Computed values

crystal & case & functional & remark & initial-state Ga 1s binding energy relative to the average for gallium in the defect-free film [eV] \\
\hline
non-crystalline InGaZnO₄ formed by cooling at 270 kelvin per picosecond & Ga atom (neighbours O at 1.87, 1.92, 1.93, 1.94 and 2.01 Å; nearest metal Ga at 2.79 Å), sample 8, generated by quenching, no defect introduced & DFT (r2SCAN) & not checked against measurements; a learned potential made the glass & -0.29 \\